According to HSE06 on r2SCAN geometries, an O atom (bonded to 2 In and 1 Ga; 2.69 Å from the defect) at an O vacancy holding one H (charge +1; as H on metal; the missing O was bonded to 1 In, 1 Ga and 2 Zn; nearest metals Ga at 1.9 Å, Zn at 2.0 Å, In at 2.3 Å, Zn at 2.6 Å and Ga at 3.5 Å) in InGaZnO4 in a low-density amorphous state at 5.53 g/cm³ (remark: such values missed their lab check; a learned potential made the glass) has a ¹⁷O quadrupole coupling constant (C_Q) of 4.79 MHz.